Calculated properties

## Mg7Ag2Au2 in Imm2
DFT (r2SCAN) results
states at Fermi level with spin-orbit coupling: 0.30 per eV per atom

## Y3Co3Al in Cmcm
DFT (r2SCAN) results
elastic constant (C44): 31.6 GPa
elastic constant (C55): 28.0 GPa
elastic constant (C66): 34.4 GPa

## RbTl2TaSe4 in I-42m
r2SCAN+rVV10 shifted to the HSE06 gap results
refractive index at long wavelengths: 2.51
electronic permittivity: 6.32
refractive index at 589 nm: 2.74
birefringence at long wavelengths: 0.218
birefringence at 589 nm: 0.285
Abbe number: 8.2

## Sr2IrInN in P4/mmm
DFT (r2SCAN) results
states at the Fermi level per eV per atom of its element (Sr 4d): 0.36
states at the Fermi level per eV per atom of its element (Ir 5d): 0.57
states at the Fermi level per eV per atom of its element (In 5s): 0.067
states at the Fermi level per eV per atom of its element (In 5p): 1.12
states at the Fermi level per eV per atom of its element (N 2p): 0.25

## Rb3PaNp3S8 in R-3m
r2SCAN+rVV10 results
magnetisation: 0.33 T

## molybdenum borosilicide (Mo5SiB2) in I4/mcm
DFT (r2SCAN) results
states at the Fermi level: 0.57 per eV per atom

## BiAuSeS in R3m
hybrid DFT (HSE06) results
calculated band gap: 1.34 eV

## WRhIr2 in Amm2
DFT (r2SCAN) results
permittivity at 633 nm (ε1): 19
permittivity at 633 nm (ε2): 34